Calculated properties

When substitutional Ge on the Si site (Ge_Si) (site 5 of 5) in Ni2PtCoSi5 (space group No. 156) (1 of 20 replaced) is calculated with DFT (r2SCAN), the density of states N(E) averaged over approximately EF ± 0.4 eV is 0.362 states/eV per atom.
When substitutional Cl on the S site (Cl_S) (site 1 of 8) in NbZrHf2S8 (space group No. 156) (1 of 32 replaced) is calculated with r²SCAN+D3(BJ)-ATM, the density of states N(E) averaged over approximately EF ± 0.4 eV is 0.295 states/eV per atom.
We ran DFT (r2SCAN) on substitutional Si on the Bi site (Si_Bi) in Bi2AgPt (space group No. 164) (1 of 18 replaced) and found that its density of states N(E) averaged over approximately EF ± 0.4 eV is 0.347 states/eV per atom.
We ran HISS on InCu8 (space group No. 139) and found that its density of states N(E) averaged over approximately EF ± 0.4 eV is 0.227 states/eV per atom.
When InGe (space group No. 123) is calculated with DFT (r2SCAN), the density of states N(E) averaged over approximately EF ± 0.4 eV is 0.455 states/eV per atom.
We ran DFT-PBEsol on SnGe2 (space group No. 63) and found that its density of states N(E) averaged over approximately EF ± 0.4 eV is 0.200 states/eV per atom.
When GaAuPt6 (space group No. 123) is calculated with HSEsol, the density of states N(E) averaged over approximately EF ± 0.4 eV is 0.687 states/eV per atom.
When IrSr3BaS6 (space group No. 167) is calculated with DFT-PBEsol (remark: doubtful: the average over energy may be far from the value at the Fermi level itself, and can even change the other way), the density of states N(E) averaged over approximately EF ± 0.4 eV is 0.536 states/eV per atom.
We ran DFT (r2SCAN) on substitutional Al on the Ni site (Al_Ni) (next to 8 Cu and 4 Ni) in Cu6Ni5Rh (space group No. 10) (1 of 10 replaced) and found that its density of states N(E) averaged over approximately EF ± 0.4 eV is 1.048 states/eV per atom, its spin polarisation near the Fermi level is -38.95 %, its cell spin magnetic moment is 4.057 μ_B and its largest local spin magnetic moment μ_spin is 0.630 μ_B.
We ran DFT (r2SCAN) on a neutral interstitial H atom (H_i) in Cu2Pd (space group No. 139) (27-atom supercell) and found that its density of states N(E) averaged over approximately EF ± 0.4 eV is 0.262 states/eV per atom.
When a neutral Ti vacancy in ZrTiNb2N4 (space group P3m1) (32-atom cell) is calculated with r²SCAN+SOC, the density of states N(E) averaged over approximately EF ± 0.4 eV is 0.322 states/eV per atom.
When a neutral Mo-on-Si antisite (next to 8 Mo and 2 Si) in TaMo4Si3 (space group C2/c) (32-atom cell) is calculated with hybrid DFT (HSE06), the density of states N(E) averaged over approximately EF ± 0.4 eV is 0.501 states/eV per atom.